Computed values

Crystal & Case & Theory & Remark & Result \\
\hline
low quartz (silicon dioxide) & Cu$_{\mathrm{i}}$ center, charge 0, spin 1/2, about C2 symmetry, nucleus: O with 2 Si at 1.63 to 1.64 Å and 1 Cu at 2.15 Å, 2.15 Å from the atom with the most spin, mean of 2 alike & PBEsol on HSE06 geometries & this charge is never the stable one & isotropic ¹⁷O hyperfine coupling a -32.0 MHz; axial ¹⁷O hyperfine coupling b (A∥ = a + 2b) -2.23 MHz; quadrupole coupling eQVzz/h of ¹⁷O -4.76 MHz; net spin on the atom (in its Voronoi cell) 0.022 electrons \\
m-hafnia & Ti$_{\mathrm{i}}$ center, charge -1, spin 1/2, about C1 symmetry, nucleus: O with 4 Hf at 2.12 to 2.24 Å, 4.53 Å from the atom with the most spin & PBEsol on HSE06 geometries & - & isotropic ¹⁷O hyperfine coupling a -3.85 MHz; axial ¹⁷O hyperfine coupling b (A∥ = a + 2b) -1.35 MHz; net spin on the atom (in its Voronoi cell) 0.011 electrons \\